First-principles data

Within TASK, the (001) face of monoclinic RuAsSe (P21/c) (11.3 Å thick film) (remark: doubtful) is found to have a work function of 4.67 eV.
Within PET-OMat-S (machine-learned potential), the (010) face of monoclinic Pb3SeTe2 (C2/c) (6.7 Å thick film) is found to have a surface energy of 0.45 J/m2.
The (110) face of tetragonal Sc-Ag-Ga compound Sc2AgGa (P4/mmm) (4.7 Å thick film) was studied in PBEsol, where its work function equals 3.81 eV.
Within HSE12, the (100) surface of WRu3 (I4/mmm) (9.5 Å film) (remark: doubtful: it includes the strain energy of another functional's geometry) is found to have a surface energy of 3.48 J/m2.
Ga substituting for C in Cs2MgFeC6N6 (Fm-3m) (1 in 12) was studied in GW (G₀W₀@r2SCAN), where its theoretical widest gap near the Fermi level equals 2.874 eV and its theoretical gap between filled and empty levels equals 1.878 eV.
Within r2SCAN+D3(BJ)-ATM, the Ti_Sc defect in cryolite-type Na3ScF6 (1 of 4 replaced) is found to have a net spin moment of the cell of 1 μB and a largest spin moment on one atom of 0.774 μB.
The (11-20) face of rhombohedral ordered Cd0.4Hg0.2Zn0.4Se (R3m) (8.3 Å thick film) was studied in HSE06, where its surface energy equals 0.24 J/m2.
The (10-10) face of trigonal Ni-Cu-In compound Ni3Cu5In4 (P-3m1) (11.1 Å thick film) was studied in r2SCAN, where its density of states within about 0.2 eV of the Fermi level equals 0.486 states/eV per atom.